Calculated properties

Formula; Space group; System; Method; Remark; Result
bare Ir(111); -; "surface Ir atom (bonded to 9 Ir, and to O of the adsorbate; level with the adsorbate-free surface's top heavy atom) beside intact adsorbed N2O, coverage 0.98 per nm²"; r2SCAN ΔSCF on r2SCAN+rVV10 geometries; at best metastable, as a reacted form is lower; "Ir 4f7/2 BE (vs. E_F, one-point calibration to experiment) 60.75 eV; ΔBE(Ir 4f7/2) vs. the substrate peak -0.06 eV; initial-state term of ΔE_B(Ir 4f7/2) relative to the substrate line -0.10 eV; final-state relaxation term in BE(Ir 4f7/2) − BE(substrate Ir 4f7/2) 0.04 eV"
CH3C(O)CC(CH2)O* → CH3C(O)CC(CH)O* + H* on Mo(110); -; -; harmonic transition-state theory on rev-vdW-DF2; this method missed its lab check on barriers; "log10 of the forward rate coefficient in s⁻¹ at 200 °C 5.2; log10 of the forward rate coefficient in s⁻¹ at 300 °C 6.5; log10 of the forward rate coefficient in s⁻¹ at 400 °C 7.4; log10(k_rev/s⁻¹) at 300 °C, per site at unit coverages 3.7"
non-polar orthorhombic (Pbcn) HfO2 with Ce on 6.25% of the cation sites, with the dopants filling adjacent cation planes in turn, normal to the polar phase's b axis; -; stress-free, Hf30Ce2O64 cell; DFT-LDA; -; "smallest of the three pseudocubic lattice parameters 4.935 Å; intermediate pseudocubic lattice parameter 5.149 Å; long-axis lattice parameter of the pseudocubic cell 5.598 Å"
CH3N(CH3)CH2CHN(CH2)CH2* dissociation to CH2CHN(CH2)CH2* + N(CH3)2* on NiSi2(111)-Si; -; -; RPBE//rev-vdW-DF2; not checked against measurements; reaction energy for separately adsorbed reactants and products -0.79 eV
bare Ru(0001); -; inhibitor layer of butylsilane (bound by SiH3(nBu) → SiC4H10* + H2), 1.57 nm² cell, 0.6 molecules per nm²; r2SCAN+rVV10; some protons have moved; "mean Si-Ru bond length to the surface 2.36 Å; mean q_B of the largest adsorbed fragment of each molecule 0.84 e; dipole moment change per cell with respect to the uninhibited surface (positive end outward = positive) 0.44 e Å"
amorphous InGaZnO4; -; "Zn atom (bonded to 5 O; 3.47 Å from the defect) at interstitial H (charge -1; as a hydroxyl; nearest metals Zn at 2.5 Å, Zn at 2.6 Å, In at 2.6 Å, In at 2.8 Å and Ga at 2.9 Å)"; LAK on r2SCAN geometries; "such values missed their lab check; a learned potential made the glass; metals trap two of the electrons, and in HSE06 such forms are almost never as stable as charge +1; includes a lasting rearrangement of the glass"; ⁶⁷Zn quadrupole coupling C_Q (eQV_zz/h) 18.3 MHz
a 3-layer stack of MoS2 in AbA BaB AbA stacking; -; sites lettered from the bottom, anions in capitals; DFT-LDA; "not checked against measurements; the LDA lacks long-range dispersion"; interlayer binding energy per van der Waals gap 12.97 meV/Å^2
amorphous 5:1:6 indium-gallium-zinc oxide; -; "Zn atom (bonded to 5 O; 3.81 Å from the defect) at an O vacancy (charge +2; the missing O was bonded to 4 In; nearest metals In at 1.7 Å, In at 2.1 Å, In at 2.3 Å, In at 2.5 Å and Zn at 3.2 Å)"; r2SCAN meta-GGA; "not checked against measurements; a learned potential made the glass; includes a lasting rearrangement of the glass; without the cell's charged background, about 0.2 eV higher per unit of positive charge; with the core hole its sign may differ"; "initial-state zinc 1s core-electron binding energy minus its mean value in the film without defects -0.08 eV; initial-state Zn 1s core-level binding energy shift relative to the same atom in the defect-free structure -0.13 eV"
Si-doped antipolar orthorhombic Pbca Hf0.5Zr0.5O2 with 6.25% of the cation sites occupied by Si; -; epitaxially strained to the (001) plane of the polar phase at -2% biaxial strain, in its own lowest-energy orientation, single Hf15Zr15Si2O64 SQS; DFT-LDA; not checked against measurements; energy referenced to the polar Pca21 film -6.6 meV per formula unit
a-Al2O3 with an OH site density of 7.2 sites/nm²; -; reaction O-H* + BuCHCH2 → O-(BuCHCH2·H)* (BuCHCH2 = 1-hexene), 1.11 nm² surface unit cell, gas-phase pressure of 10 Pa; transition-state theory on optB88-vdW//r2SCAN+rVV10; "r2SCAN+rVV10 missed its lab check on sticking probabilities; one patch of a glass that a learned potential made; the product can fall back, so it assumes a further step that takes 1 s; the slab has a lower form"; "common logarithm of the net per-site reaction rate in s⁻¹ at 150 °C, competition from other reactions ignored -8.8; common logarithm of the net per-site reaction rate in s⁻¹ at 250 °C, competition from other reactions ignored -7.5; common logarithm of the net per-site reaction rate in s⁻¹ at 350 °C, competition from other reactions ignored -7.8; common logarithm of the net per-site reaction rate in s⁻¹ at 450 °C, competition from other reactions ignored -8.8"
amorphous 4:1:1 indium-gallium-zinc oxide; -; "O atom (neighbours Ga at 1.87 Å (which has 5 O), In at 2.08 Å (6 O), In at 2.14 Å (5 O); 2.56 Å from the defect) at an O vacancy (charge 0; the missing O was bonded to 3 In and 1 Zn; nearest metals In at 1.7 Å, In at 2.1 Å, Zn at 2.3 Å, In at 2.4 Å and Zn at 3.3 Å)"; LAK with a full core hole on r2SCAN geometries; "such values missed their lab check; a learned potential made the glass; it may ionize in a larger cell"; "shift in the O K-edge absorption threshold with respect to the same atom without the defect -0.14 eV; shift in the center of gravity of the O K-edge absorption relative to the same atom without the defect 0.09 eV"
(Mg, Ta) co-doped anatase TiO2 (1 Mg_Ti + 2 Ta_Ti in 8 f.u.); -; lowest-energy configuration in the search, zero-stress geometry, symmetry Cm; DFT (PBEsol); not checked against measurements; "lowest Γ-point optical phonon frequency (24-atom cell, no LO-TO splitting) 44 cm-1; highest Γ-point optical phonon frequency (24-atom cell, without LO-TO splitting) 877 cm-1"
a free-standing (011) film of 8 cation layers cut from polar orthorhombic (Pca21) ZrO2; -; polar axis c, at -3% biaxial strain, with 1 × (OH⁻ added on the positive face and H⁺ added on the negative face) per 36 Å² cell; PBEsol on r2SCAN+rVV10 geometries; "not checked against measurements; it may have no barrier to the lower form; sensitive to the arrangement of H; only metastable"; E_vac(P+ face) − E_vac(P− face) 0.86 eV
gas-phase reaction WOCl4(thf) → WOCl4 + THF; -; thf: tetrahydrofuran; a collision-limit estimate on PBE0-D3(BJ); not checked against measurements; "log10 of an upper bound on the high-pressure rate constant in s⁻¹ at 200 °C 10.5; log10 of an upper bound on the high-pressure rate constant in s⁻¹ at 300 °C 12.0; log10 of an upper bound on the high-pressure rate constant in s⁻¹ at 400 °C 12.9"
free pair of neutral sulfur and iron atoms; -; lowest state found, head-on (180° c.m. scattering), c.m. energies; scalar-relativistic PBE0; not checked against measurements; "classical turning point at 1 eV 1.548 Å; classical turning point at 3 eV 1.487 Å; classical turning point at 10 eV 1.339 Å; classical turning point at 30 eV 1.134 Å; classical turning point at 100 eV 0.884 Å; classical turning point at 300 eV 0.686 Å"
bixbyite In2O3; #206; Mo incorporated on the In sublattice (MoIn), 24d Wyckoff site with 6 oxygen neighbors, average site–O distance 2.19 Å; HSE06 hybrid DFT; a lower state may be missing; "zero-phonon line for hole capture in charge state +2 1.61 eV; relaxation energy E_rel (hole capture, initial charge +2) 0.94 eV; mean energy of the phonons coupled to hole capture by a centre of charge +2 72 meV; lower bound on the HR factor for hole capture at charge +2 13.0; classical hole capture barrier (q = +2) 0.12 eV; luminescence peak if a centre of charge +2 captures a hole radiatively 0.67 eV"